Computed values

According to r2SCAN + transition-state theory with a kT/h prefactor, a Si dangling bond (backed by two Si and one O) near the interface of SiO2 on Si(001) (1.2 Å into the Si from interface 1, total charge 0, reaction: Si-H + H′2 → Si-H′ + HH′) (remark: one path at one site in one model; the same calculation in HSE06 missed its lab check) has a log10 of the ZPE-corrected forward rate constant in s⁻¹ at 125 °C of -13.6, a log10 of the ZPE-corrected forward rate constant in s⁻¹ at 400 °C of -2.6, a log10 k_−1 (k_−1 in s⁻¹, reverse step, ZPE-corrected) at 125 °C of -4.7 and a log10 k_−1 (k_−1 in s⁻¹, reverse step, ZPE-corrected) at 400 °C of 2.7.